DFT results

formula  space group  case  functional  volume [Å³ per atom]
Ba0.892Ca0.108O  Fm-3m  random alloy  DFT (r2SCAN)  20.5
olivine manganese(II) orthogermanate  -  -  r2SCAN+U  12.2
Ca$_{2.5}$Sr$_{1.5}$IrO$_6$  #167  random alloy  DFT (r2SCAN)  13.5
TaWTe$_4$  #8  -  r2SCAN+rVV10  26.1